Calculated properties

HSE06 predicts that the lithium beryllium fluoride LiBeF3 [Cc, No. 9] has a calculated least direct gap of 9.95 eV. HSE06 predicts that SiSeS [I212121, No. 24] has a calculated least direct gap of 3.56 eV, a density of 3.12 g/cm³ and an energy above competing phases of 54 meV/atom. Measurements on SiSeS (phase not stated) find a density of 2.63 g/cm³ (orthorhombic, shock-synthesised). HSE06 predicts that Cd2P2Se6 [R-3] has a calculated least direct gap of 2.43 eV. HSE06 predicts that Ba2LaNbO6 [C2/m] has a calculated least direct gap of 4.72 eV and a density of 6.23 g/cm³. HSE06 gives the rubidium sodium silver phosphide RbNa2Ag3P2 [R-3m, No. 166] a calculated least direct gap of 1.22 eV. r2SCAN+rVV10 gives Cs2SrH2F2 [I4/mmm] a calculated least direct gap of 3.81 eV. HSE06 predicts that the lithium niobium oxide LiNbO2 [P63/mmc, No. 194] has a calculated least direct gap of 2.41 eV. r²SCAN predicts that lacroixite (NaAl(PO4)F) has a calculated least direct gap of 6.60 eV.